First-principles data

Calculations on a (1 0 0) slab of O'3-NiNaO₂ in C2/m, No. 12 (5.0 Å thick film) with vdW-DF-cx yield an ionisation energy of 6.32 eV.
Calculations on the (100) surface of WSnO4 in Cmmm (13.6 Å film) with GGA-PBEsol yield an average nearest-neighbor distance ⟨dNN⟩ of 1.949 Å, a film thickness (nucleus to nucleus) of 14.54 Å and a smallest interatomic separation of 1.741 Å.
With r²SCAN, we obtain for B2 AlRu in Pm3̄m, No. 221 an electronic DOS in a window of about ±0.4 eV centered on the Fermi energy of 0.734 states/eV per atom.
With GGA-PBEsol, we obtain for tetragonal CuBa₂HgO₄ in P4/mmm, No. 123 an electronic DOS in a window of about ±0.4 eV centered on the Fermi energy of 0.117 states/eV per atom.
Calculations on a free-standing 2D crystal of MgCl₂ with rSCAN yield an electron affinity of 2.58 eV.
Calculations on rhombohedral Zn₃Cd₂S₃Se₂ in R3m, No. 160 with Stillinger-Weber (force field) yield a C44 of 32.76 GPa.
With GGA-PBEsol, we obtain for tetragonal GaInTe₅ in I4̄, No. 82 (remark: doubtful) a me* of 0.18 m_0.
With DFT-LDA, we obtain for a free-standing 2D crystal of SnGeH (H → F in the outermost H layer) an ionisation energy of 7.22 eV.